DFT results

dried amorphous SiO2, with strained, exposed Si and 1.4 free OH per nm², tetrakis(dimethylamido)hafnium adsorbed on a full inhibitor layer of aniline (bound by aniline → C6H6N* + H*; 1.4 per nm²), 1.45 nm² cell, gas at 10 Pa; transition-state theory on r2SCAN+rVV10 (remark: not checked against measurements; one patch of a glass that a learned potential made; the slab has a lower form; with estimated vibrations); log10 of the fractional coverage of physisorbed or chemisorbed intact molecules in equilibrium with the gas at 250 °C, not counting reactions -1.2
clean Cu(111), reaction Ru(acac)2(CO)2 → C12H13O6Ru* + H* (by C-H scission; Ru(acac)2(CO)2 = bis(acetylacetonato)dicarbonylruthenium), 1.48 nm² of surface per supercell; RPBE//r2SCAN+rVV10 (remark: r2SCAN+rVV10 missed its lab check on barriers); saddle-point energy relative to the isolated reactants 3.36 eV